{"compound": "Cu2CrSe4", "space_group": "P-42m, #111", "method": "r2SCAN+rVV10", "formation energy [eV per atom]": -0.28}
{"compound": "MoW5Al8", "space_group": "Cmmm, #65", "method": "PET-MAD-S 1.6 (machine-learned potential)", "formation energy [eV per atom]": -0.10}